Computed values

At the DFT (PBEsol) level, the MnP-type palladium monogermanide (111) surface (No. 62) shows an E_surf of 1.23 J/m².
At the DFT (r2SCAN) level, Sr2Cu2ZrSe5 (C2/m) shows a B0 of 52 GPa.
According to r²SCAN+U, Pt₃MgO₆ (No. 65) has a B0 of 212 GPa.
At the DFT (r2SCAN) level, In₄HgP₄S (No. 160) shows a κL along the highest-κ direction at 300 K (r2SCAN, BTE) of 6.27 W/mK.
According to DFT (r2SCAN), alumotantite (aluminum tantalate) has a κL along the highest-κ direction at 300 K (r2SCAN, BTE) of 13.99 W/mK.
According to DFT (r2SCAN), the Ga₂GeTe (110) surface (No. 122) has an E_vac − E_VBM of 4.81 eV.
At the r²SCAN+rVV10 level, Co2Ga2Ge (P-3m1) shows a calculated density of 8.33 g/cm³, an energy relative to competing phases of 12 meV atom⁻¹, an E_coh of 4.19 eV per atom and a density of states at the Fermi level of 0.60 per eV per atom.
At the r²SCAN+rVV10 level, BiIn₂Te (No. 166) shows a ρ0λ of 16.2 10⁻¹⁶ Ω m², a resistivity times electron mean free path along the axis where the product is smallest of 15.5 10⁻¹⁶ Ω m², a ρλ along the worst axis of 18.1 10⁻¹⁶ Ω m² and a spin polarization of the current (negative for minority spin) of 0.00 %.
According to DFT (r2SCAN), the Er₄LiGe₄ (021) surface (No. 62) has an E_surf of 1.26 J/m².
At the DFT (r2SCAN) level, the IrMn₃ (101̄3) surface (No. 194) shows a vacuum work function of 4.21 eV.
According to r²SCANh, MoLu₂O₆ (No. 15) (remark: without LO-TO splitting) has a maximum zone-center phonon frequency (no LO-TO splitting) of 898 cm-1.
According to DFT (r2SCAN), GdLaO₂ (No. 166) has a formation enthalpy of -3.07 eV per atom.